Calculated properties

| Crystal | System | Method | Wiberg bond index (WBI) for the Ga-O bond to the departing group | Intrinsic atomic orbital (IAO) charge on the Ga center [e] | net atomic charge of the leaving O from IAO population analysis [e] | WBI of the forming Ga–F bond |
|---|---|---|---|---|---|---|
| first TS in the Ga-O bond-breaking reaction of HF2⁻(aq) with the Ga2O3 model cluster Ga(OH)2(H2O)-OGa(OH)2(H2O) | 3 further explicit waters, etchant at 1 mol/L, a path on which the metal first binds the new group; at this point: Ga-F forms | ωB97M-V/SMD//B3LYP-D4 | 0.46 | 1.34 | -0.82 | 0.15 |